Computed values

monoclinic Cd8S5Se3 in Pm, -0.5% [001] uniaxial strain | DFT (LDA) | largest Se–ligand distance in the first coordination shell: 2.613 Å | mean ε_trans: 0.179 %
zirconium tin telluride (ZrSnTe4), two-dimensional crystal, biaxially strained in plane by +3.2% | DFT-PBE (remark: doubtful) | average DOS within approximately ±0.2 eV of the Fermi level: 0.343 states/eV per atom
SnMoS2Se2, two-dimensional crystal | MACE-MPA-0 (machine-learned potential) | enthalpy of formation: -0.34 eV per atom
monoclinic lithium tantalum niobium oxide (Li2TaNbO6) in C2, +3.6% [010] uniaxial strain | DFT-PBEsol | volume: 12.3 Å^3/atom